Simulation summary

MgBeGe2As3P [P1] by PBEsol -> formation energy -0.2 eV/atom
ordered RbHgTe0.5Se0.5 [C2/m] by PBEsol -> formation energy -0.6 eV/atom
InSeO3F [P21/m] by SevenNet-l3i5 (machine-learned potential) -> formation energy -1.4 eV/atom
MgCdGe2P4 [I-4] by LDA -> formation energy -0.2 eV/atom
In4AlAs5 [R3m] by LAK (remark: doubtful: it includes the strain energy of another functional's geometry) -> formation energy -0.4 eV/atom
Nb3Pt2 [I4/mmm] by HSE06 -> formation energy -0.6 eV/atom
ScTa2Al4 [I4/mmm] by rev-vdW-DF2 -> formation energy -0.3 eV/atom
indium monobismuthide [F-43m] by PBEsol -> formation energy 0.1 eV/atom
TiIrAg2 [P4/mmm] by LDA -> formation energy -0.1 eV/atom
Zr6In2N [Fm-3m] by HSE06 -> formation energy -0.6 eV/atom
HZnOF [Pnma] by HSE06 -> formation energy -1.7 eV/atom
Rb2KIrCl6 [I4/m] by r²SCAN -> formation energy -1.7 eV/atom
Ga2CO [R-3m] by optB86b-vdW (remark: doubtful: it includes the strain energy of another functional's geometry) -> formation energy -0.5 eV/atom
Ti2V3Fe [R-3m] by MACE-MPA-0 (machine-learned potential) (remark: doubtful: it relaxed to a cell whose proportions differ from the given one's by over 8%) -> formation energy -0.1 eV/atom
CaAl2Te4 [I422] by r²SCAN -> formation energy -0.9 eV/atom
Pt2GaSi [P4/mmm] by PET-OMat-S (machine-learned potential) -> formation energy -0.4 eV/atom
Ca2MnI6 [P-31m] by r2SCAN+rVV10 -> formation energy -1.8 eV/atom
PbCd3Se4 [I-42m] by PBEsol -> formation energy -0.5 eV/atom
BiGeSbSe4 [R3m] by r2SCAN+rVV10 -> formation energy -0.3 eV/atom
ScBiSe3 [P21/m] by PBEsol -> formation energy -1.0 eV/atom
K2ZnGeCl6 [R3] by r²SCAN -> formation energy -1.6 eV/atom
Y3ScPt4 [P4/mmm] by vdW-DF3-opt2 -> formation energy -1.2 eV/atom
La3YTeSe3At4 [Cm] by rVV10 -> formation energy -1.6 eV/atom
Sr7MgSi4 [P-43m] by r²SCAN -> formation energy -0.4 eV/atom
MgAu5Al [P4/mmm] by PET-OMat-S (machine-learned potential) -> formation energy -0.4 eV/atom
PbSn4S5 [R-3m] by rSCAN (remark: doubtful: it includes the strain energy of another functional's geometry) -> formation energy -0.5 eV/atom
Sc2MgO4 [R3m] by MACE-MPA-0 (machine-learned potential) -> formation energy -3.3 eV/atom
Ta3W2V [P4/mmm] by HSE06 (remark: doubtful: it includes the strain energy of another functional's geometry) -> formation energy 0.0 eV/atom
BaVNiSb2 [I-4m2] by LDA (remark: doubtful: it includes the strain energy of another functional's geometry) -> formation energy -0.4 eV/atom
TiAlB4 [P6/mmm], superlattice period 1 + 1 by r²SCAN -> formation energy -0.5 eV/atom
ordered In1.5Al1.5NAs2 [P3m1] by HSE06 -> formation energy -0.2 eV/atom
ordered Sr0.5Ca0.5Te [P4/mmm] by PET-OMat-S (machine-learned potential) -> formation energy -1.7 eV/atom